r2SCAN+rVV10 run on BaGd2Te4 [Pnma] finished: mean net atomic charge of Ba from Bader analysis = 1.42 e, mean net atomic charge of Gd from Bader analysis = 1.77 e, mean net atomic charge of Te from Bader analysis = -1.24 e
DFT-r2SCAN run on CoFeS3 [Cmc21] finished: mean net atomic charge of Co from Bader analysis = 0.63 e, mean net atomic charge of Fe from Bader analysis = 0.83 e, mean net atomic charge of S from Bader analysis = -0.49 e